Relaxed structures from a DFT study of Ta on Si's site at the C core of the Lomer edge dislocation in SiC (F-43m)

They can include metastable forms and reference structures, such as a clean host or a free molecule. Learned potentials proposed many of the starting structures, and made any amorphous part.

The defect in the dipole's cell (C280Si279Ta, charge -1), relaxed in r2SCAN:
560
Lattice="15.3561 -15.482 -1.5404 15.3562 15.482 1.5401 0 0 12.3218" pbc="T T T"
Si 15.324 -13.816 0
C 16.975 -12.724 0
C 13.927 -12.646 0
Si 15.751 -9.397 0
Si 18.829 -9.447 0
Si 12.739 -9.32 0
Si 9.729 -9.209 0
C 20.43 -8.361 -0.001
C 14.278 -8.266 0
C 17.315 -8.307 0
C 8.188 -8.197 0
C 11.271 -8.209 0
Si 6.651 -5.163 0
Si 9.727 -5.163 0
Si 12.736 -5.073 0
Si 15.732 -4.991 0
Si 18.818 -4.952 0.001
Si 21.947 -4.912 -0.007
Si 25.139 -4.914 -0.007
C 8.189 -4.178 0
C 5.18 -4.06 0
C 11.197 -4.06 0
C 14.164 -3.908 0
C 17.212 -3.862 0.001
C 20.334 -3.793 0.004
C 23.542 -3.78 -0.036
C 26.756 -3.792 0.002
Si 7.041 -1.04 0
Si 9.34 -1.04 0
Si 4.183 -0.677 0
Si 12.199 -0.677 0
Si 1.135 -0.581 0
Si 15.246 -0.582 0
Si 18.339 -0.512 -0.001
Si 28.753 -0.509 -0.002
Si 21.485 -0.34 -0.006
Si 25.606 -0.329 -0.01
C 15.08 -14.901 1.541
Si 14.08 -11.56 1.542
Si 17.128 -11.631 1.541
C 18.761 -10.564 1.541
C 15.668 -10.489 1.541
C 12.679 -10.375 1.541
Si 8.188 -7.185 1.54
Si 11.274 -7.188 1.54
Si 14.288 -7.197 1.54
Si 17.326 -7.194 1.541
Si 20.431 -7.213 1.541
Si 23.543 -7.218 1.54
C 6.641 -6.178 1.54
C 9.735 -6.178 1.54
C 12.778 -6.12 1.54
C 15.788 -6.085 1.541
C 18.866 -6.08 1.541
C 21.982 -6.054 1.541
Si 8.19 -3.176 1.54
Si 5.255 -3.018 1.54
Si 11.125 -3.017 1.54
Si 14.037 -2.821 1.54
Si 17.079 -2.756 1.541
Si 26.885 -2.652 1.54
Si 20.208 -2.65 1.542
Ta 23.56 -2.413 1.538
C 9.604 -2.05 1.54
C 6.775 -2.05 1.54
C 3.937 -1.758 1.54
C 12.443 -1.759 1.54
C 15.455 -1.669 1.54
C 18.528 -1.607 1.54
C 28.567 -1.604 1.54
C 21.62 -1.398 1.543
C 25.484 -1.387 1.539
Si 6.24 1.435 1.54
Si 10.142 1.434 1.54
Si 3.055 1.599 1.54
Si 13.325 1.598 1.539
Si 16.408 1.666 1.54
Si 19.421 1.771 1.541
Si 27.666 1.772 1.54
Si 22.253 2.083 1.541
Si 24.832 2.086 1.54
C 8.187 2.406 1.54
C 4.783 2.653 1.541
C 11.594 2.654 1.539
C 14.758 2.759 1.539
C 17.805 2.837 1.54
C 20.699 3.048 1.541
C 26.389 3.048 1.54
C 23.543 3.321 1.541
Si 6.622 5.939 1.54
Si 9.754 5.939 1.539
Si 12.903 6.035 1.539
Si 15.981 6.084 1.54
Si 18.992 6.161 1.54
Si 22.002 6.273 1.54
C 8.188 7.102 1.539
C 11.302 7.121 1.539
C 14.417 7.177 1.539
C 17.454 7.217 1.54
C 20.46 7.273 1.54
Si 18.998 10.409 1.54
Si 12.915 10.53 1.54
Si 16.003 10.491 1.54
C 14.523 11.622 1.541
C 17.571 11.575 1.54
Si 15.321 -13.817 3.082
C 16.974 -12.725 3.081
C 13.926 -12.645 3.084
Si 15.751 -9.397 3.081
Si 18.829 -9.447 3.082
Si 12.739 -9.32 3.081
Si 9.729 -9.209 3.081
C 20.43 -8.362 3.082
C 14.278 -8.266 3.081
C 17.315 -8.307 3.081
C 8.188 -8.196 3.081
C 11.271 -8.209 3.081
Si 6.651 -5.163 3.081
Si 9.727 -5.163 3.08
Si 12.736 -5.073 3.081
Si 15.732 -4.99 3.081
Si 18.817 -4.952 3.081
Si 21.946 -4.912 3.09
Si 25.137 -4.913 3.087
C 8.189 -4.178 3.08
C 5.18 -4.06 3.081
C 11.197 -4.06 3.08
C 14.164 -3.908 3.08
C 17.211 -3.862 3.08
C 20.332 -3.794 3.079
C 23.536 -3.778 3.116
C 26.755 -3.791 3.077
Si 7.041 -1.04 3.08
Si 9.339 -1.04 3.08
Si 4.183 -0.677 3.081
Si 12.199 -0.677 3.08
Si 1.135 -0.581 3.081
Si 15.245 -0.582 3.081
Si 18.339 -0.512 3.082
Si 28.753 -0.509 3.082
Si 21.484 -0.34 3.089
Si 25.605 -0.33 3.09
C 5.901 0.376 3.081
C 10.478 0.376 3.08
C 2.806 0.516 3.081
C 13.574 0.516 3.079
C 16.654 0.581 3.081
C 19.73 0.697 3.091
C 27.36 0.697 3.091
C 22.718 1.062 3.081
C 24.37 1.065 3.08
Si 8.189 3.575 3.08
Si 4.91 3.76 3.081
Si 11.468 3.76 3.08
Si 14.605 3.85 3.08
Si 17.65 3.92 3.081
Si 20.606 4.098 3.081
Si 26.48 4.099 3.081
Si 23.543 4.286 3.081
C 6.597 4.779 3.081
C 9.778 4.778 3.08
C 12.97 4.919 3.08
C 16.063 4.995 3.08
C 19.052 5.107 3.081
C 22.012 5.268 3.081
C 25.074 5.268 3.081
Si 11.301 8.268 3.08
Si 14.407 8.287 3.08
Si 17.444 8.284 3.08
Si 20.459 8.293 3.081
C 9.751 9.427 3.08
C 12.867 9.404 3.08
C 15.945 9.399 3.08
C 18.955 9.363 3.08
Si 14.657 12.725 3.08
Si 17.7 12.66 3.08
C 16.282 13.814 3.08
C 15.071 -14.905 4.621
Si 14.079 -11.561 4.623
Si 17.127 -11.632 4.622
C 18.761 -10.564 4.622
C 15.668 -10.488 4.622
C 12.679 -10.375 4.621
Si 8.188 -7.184 4.621
Si 11.274 -7.188 4.621
Si 14.289 -7.196 4.621
Si 17.326 -7.193 4.622
Si 20.431 -7.214 4.625
Si 23.543 -7.217 4.623
C 6.641 -6.178 4.621
C 9.735 -6.178 4.621
C 12.778 -6.12 4.621
C 15.788 -6.084 4.621
C 18.867 -6.08 4.622
C 21.98 -6.058 4.628
Si 8.19 -3.175 4.621
Si 5.253 -3.017 4.621
Si 11.127 -3.017 4.62
Si 14.043 -2.821 4.621
Si 17.096 -2.757 4.62
Si 20.25 -2.667 4.619
Si 26.835 -2.667 4.618
Si 23.533 -2.525 4.621
C 6.773 -2.05 4.621
C 9.605 -2.05 4.62
C 3.933 -1.759 4.621
C 12.447 -1.759 4.62
C 15.466 -1.671 4.62
C 18.559 -1.611 4.619
C 28.533 -1.609 4.619
C 21.761 -1.477 4.619
C 25.328 -1.474 4.614
Si 6.239 1.435 4.621
Si 10.142 1.434 4.62
Si 3.053 1.598 4.622
Si 13.326 1.598 4.62
Si 16.411 1.665 4.622
Si 19.422 1.77 4.627
Si 27.664 1.771 4.627
Si 22.252 2.083 4.621
Si 24.832 2.085 4.621
C 8.187 2.406 4.621
C 4.783 2.653 4.622
C 11.595 2.654 4.62
C 14.759 2.759 4.62
C 17.806 2.837 4.624
C 20.699 3.048 4.622
C 26.388 3.049 4.622
C 23.543 3.321 4.621
Si 6.622 5.939 4.622
Si 9.754 5.939 4.621
Si 12.903 6.035 4.621
Si 15.981 6.085 4.621
Si 18.992 6.161 4.621
Si 22.002 6.273 4.621
C 8.188 7.102 4.621
C 11.302 7.122 4.621
C 14.417 7.177 4.62
C 17.454 7.217 4.621
C 20.461 7.274 4.621
Si 18.998 10.409 4.621
Si 12.915 10.53 4.62
Si 16.002 10.491 4.621
C 14.522 11.622 4.62
C 17.571 11.575 4.621
Si 15.317 -13.819 6.161
C 13.92 -12.65 6.161
C 16.971 -12.726 6.161
Si 15.751 -9.396 6.161
Si 18.829 -9.446 6.163
Si 12.739 -9.319 6.161
Si 9.729 -9.208 6.161
C 20.43 -8.361 6.164
C 14.278 -8.265 6.161
C 17.316 -8.306 6.162
C 8.188 -8.196 6.161
C 11.271 -8.208 6.161
Si 6.65 -5.163 6.161
Si 9.728 -5.162 6.161
Si 12.738 -5.072 6.161
Si 15.735 -4.99 6.161
Si 18.823 -4.952 6.161
Si 21.963 -4.889 6.159
Si 25.123 -4.887 6.159
C 8.189 -4.178 6.161
C 5.179 -4.06 6.161
C 11.198 -4.06 6.161
C 14.166 -3.908 6.161
C 17.217 -3.862 6.161
C 20.34 -3.795 6.161
C 26.748 -3.792 6.159
C 23.544 -3.695 6.159
Si 7.04 -1.04 6.161
Si 9.34 -1.04 6.161
Si 4.18 -0.677 6.161
Si 12.201 -0.678 6.161
Si 1.128 -0.583 6.161
Si 15.252 -0.584 6.161
Si 18.355 -0.518 6.161
Si 28.735 -0.515 6.161
Si 21.545 -0.368 6.162
Si 25.539 -0.366 6.161
C 5.899 0.375 6.161
C 10.48 0.375 6.16
C 2.801 0.514 6.161
C 13.578 0.515 6.16
C 16.664 0.577 6.16
C 19.755 0.678 6.161
C 27.333 0.678 6.161
C 22.723 1.066 6.161
C 24.363 1.067 6.161
Si 8.189 3.575 6.161
Si 4.91 3.76 6.162
Si 11.468 3.76 6.16
Si 14.606 3.849 6.161
Si 17.651 3.92 6.163
Si 20.607 4.098 6.162
Si 26.479 4.1 6.162
Si 23.543 4.286 6.162
C 6.597 4.779 6.162
C 9.779 4.778 6.161
C 12.971 4.919 6.161
C 16.063 4.995 6.161
C 19.052 5.108 6.162
C 22.013 5.269 6.162
C 25.074 5.268 6.161
Si 11.301 8.268 6.164
Si 14.406 8.288 6.161
Si 17.444 8.285 6.161
Si 20.459 8.294 6.161
C 9.752 9.427 6.168
C 12.866 9.405 6.161
C 15.945 9.399 6.161
C 18.954 9.363 6.161
Si 14.638 12.724 6.16
Si 17.693 12.66 6.161
C 16.271 13.813 6.16
C 15.071 -14.905 7.701
Si 14.079 -11.561 7.699
Si 17.126 -11.632 7.701
C 18.76 -10.565 7.701
C 15.668 -10.488 7.7
C 12.679 -10.375 7.701
Si 8.188 -7.184 7.701
Si 11.274 -7.187 7.701
Si 14.29 -7.196 7.701
Si 17.328 -7.193 7.702
Si 20.435 -7.206 7.702
Si 23.544 -7.21 7.701
C 6.641 -6.177 7.701
C 9.735 -6.177 7.701
C 12.779 -6.119 7.701
C 15.79 -6.084 7.702
C 18.869 -6.078 7.702
C 21.99 -6.04 7.702
Si 8.19 -3.175 7.701
Si 5.252 -3.017 7.701
Si 11.128 -3.017 7.701
Si 14.044 -2.821 7.701
Si 17.099 -2.758 7.702
Si 20.256 -2.668 7.702
Si 26.831 -2.668 7.701
Si 23.54 -2.532 7.702
C 6.773 -2.05 7.701
C 9.605 -2.05 7.701
C 3.931 -1.759 7.701
C 12.448 -1.76 7.701
C 15.468 -1.672 7.701
C 18.563 -1.613 7.701
C 28.529 -1.611 7.701
C 21.773 -1.482 7.702
C 25.316 -1.48 7.701
Si 6.238 1.434 7.701
Si 10.143 1.433 7.701
Si 3.051 1.597 7.701
Si 13.328 1.597 7.7
Si 16.415 1.663 7.701
Si 19.433 1.76 7.701
Si 27.653 1.761 7.701
Si 22.252 2.083 7.702
Si 24.832 2.084 7.701
C 8.187 2.406 7.701
C 4.782 2.652 7.702
C 11.596 2.653 7.7
C 14.762 2.757 7.7
C 17.812 2.832 7.701
C 20.7 3.048 7.702
C 26.387 3.048 7.701
C 23.543 3.32 7.701
Si 6.623 5.94 7.702
Si 9.754 5.939 7.702
Si 12.903 6.035 7.702
Si 15.98 6.086 7.701
Si 18.992 6.162 7.701
Si 22.002 6.274 7.701
C 8.188 7.104 7.703
C 11.302 7.122 7.703
C 14.416 7.178 7.701
C 17.454 7.217 7.701
C 20.461 7.274 7.701
Si 18.997 10.409 7.701
Si 12.91 10.531 7.7
Si 15.999 10.492 7.701
C 14.517 11.622 7.701
C 17.568 11.575 7.701
Si 15.322 -13.817 9.24
C 16.974 -12.725 9.241
C 13.926 -12.645 9.238
Si 15.751 -9.397 9.241
Si 18.829 -9.446 9.24
Si 12.739 -9.32 9.241
Si 9.729 -9.209 9.241
C 20.431 -8.361 9.239
C 14.278 -8.266 9.241
C 17.316 -8.307 9.241
C 8.188 -8.196 9.241
C 11.271 -8.209 9.241
Si 6.65 -5.163 9.242
Si 9.728 -5.162 9.241
Si 12.738 -5.072 9.241
Si 15.735 -4.99 9.242
Si 18.823 -4.952 9.242
Si 21.963 -4.889 9.244
Si 25.123 -4.888 9.243
C 8.189 -4.178 9.241
C 5.179 -4.06 9.242
C 11.198 -4.06 9.241
C 14.166 -3.908 9.242
C 17.217 -3.862 9.242
C 20.34 -3.795 9.243
C 26.748 -3.792 9.242
C 23.543 -3.695 9.244
Si 7.04 -1.04 9.241
Si 9.34 -1.04 9.241
Si 4.18 -0.677 9.242
Si 12.202 -0.678 9.241
Si 1.128 -0.583 9.241
Si 15.252 -0.584 9.241
Si 18.355 -0.518 9.242
Si 28.735 -0.515 9.241
Si 21.545 -0.368 9.242
Si 25.539 -0.366 9.241
C 5.899 0.375 9.242
C 10.48 0.375 9.241
C 2.801 0.514 9.242
C 13.578 0.515 9.24
C 16.664 0.577 9.241
C 19.756 0.677 9.241
C 27.333 0.678 9.241
C 22.723 1.066 9.242
C 24.363 1.067 9.242
Si 8.189 3.575 9.241
Si 4.91 3.759 9.242
Si 11.468 3.759 9.24
Si 14.606 3.849 9.24
Si 17.651 3.92 9.239
Si 20.607 4.098 9.241
Si 26.479 4.1 9.241
Si 23.543 4.286 9.241
C 6.597 4.778 9.241
C 9.779 4.778 9.241
C 12.972 4.918 9.24
C 16.063 4.995 9.239
C 19.052 5.108 9.241
C 22.013 5.269 9.241
C 25.074 5.268 9.241
Si 11.296 8.275 9.241
Si 14.404 8.289 9.241
Si 17.443 8.285 9.241
Si 20.458 8.294 9.242
C 9.743 9.443 9.241
C 12.864 9.406 9.241
C 15.943 9.4 9.241
C 18.954 9.363 9.242
Si 14.635 12.723 9.241
Si 17.691 12.66 9.241
C 16.268 13.812 9.241
C 15.08 -14.901 10.781
Si 14.08 -11.56 10.78
Si 17.128 -11.631 10.781
C 18.762 -10.564 10.781
C 15.669 -10.488 10.781
C 12.679 -10.375 10.781
Si 8.188 -7.185 10.782
Si 11.274 -7.188 10.781
Si 14.289 -7.197 10.781
Si 17.326 -7.194 10.782
Si 20.431 -7.214 10.778
Si 23.544 -7.217 10.779
C 6.641 -6.178 10.782
C 9.735 -6.178 10.781
C 12.778 -6.12 10.781
C 15.788 -6.085 10.782
C 18.867 -6.08 10.782
C 21.981 -6.058 10.775
Si 8.19 -3.175 10.782
Si 5.253 -3.017 10.782
Si 11.127 -3.017 10.781
Si 14.043 -2.821 10.782
Si 17.096 -2.757 10.783
Si 20.25 -2.667 10.785
Si 26.835 -2.668 10.784
Si 23.535 -2.525 10.782
C 9.605 -2.05 10.781
C 6.774 -2.05 10.781
C 3.933 -1.759 10.782
C 12.447 -1.76 10.781
C 15.466 -1.671 10.782
C 18.559 -1.611 10.784
C 28.533 -1.609 10.783
C 21.762 -1.477 10.786
C 25.328 -1.474 10.788
Si 6.239 1.434 10.781
Si 10.142 1.433 10.781
Si 3.053 1.598 10.781
Si 13.326 1.598 10.78
Si 16.411 1.665 10.78
Si 19.422 1.77 10.776
Si 27.664 1.771 10.775
Si 22.253 2.082 10.782
Si 24.833 2.085 10.781
C 8.187 2.406 10.781
C 4.783 2.653 10.782
C 11.595 2.654 10.78
C 14.76 2.758 10.78
C 17.806 2.837 10.777
C 20.699 3.048 10.781
C 26.388 3.049 10.78
C 23.543 3.32 10.782
Si 6.623 5.94 10.781
Si 9.754 5.939 10.78
Si 12.903 6.035 10.779
Si 15.98 6.085 10.78
Si 18.992 6.161 10.781
Si 22.002 6.273 10.782
C 8.188 7.104 10.78
C 11.302 7.122 10.778
C 14.416 7.177 10.78
C 17.454 7.217 10.781
C 20.46 7.274 10.782
Si 18.997 10.409 10.782
Si 12.91 10.531 10.782
Si 15.999 10.492 10.782
C 14.517 11.622 10.782
C 17.568 11.575 10.782
C 5.901 0.376 12.322
C 10.478 0.376 12.321
C 2.806 0.516 12.322
C 13.574 0.516 12.321
C 16.655 0.581 12.321
C 19.73 0.697 12.312
C 27.36 0.698 12.311
C 22.718 1.062 12.323
C 24.371 1.065 12.323
Si 8.189 3.576 12.321
Si 4.91 3.76 12.322
Si 11.468 3.76 12.32
Si 14.605 3.85 12.32
Si 17.65 3.92 12.32
Si 20.606 4.098 12.322
Si 26.48 4.099 12.321
Si 23.543 4.286 12.322
C 6.597 4.779 12.321
C 9.778 4.779 12.32
C 12.97 4.919 12.32
C 16.063 4.995 12.32
C 19.052 5.107 12.322
C 22.012 5.268 12.322
C 25.074 5.268 12.322
Si 11.301 8.267 12.318
Si 14.406 8.287 12.321
Si 17.444 8.284 12.321
Si 20.459 8.293 12.322
C 9.753 9.426 12.314
C 12.866 9.404 12.321
C 15.945 9.399 12.321
C 18.954 9.363 12.322
Si 14.638 12.724 12.322
Si 17.693 12.66 12.322
C 16.271 13.813 12.322
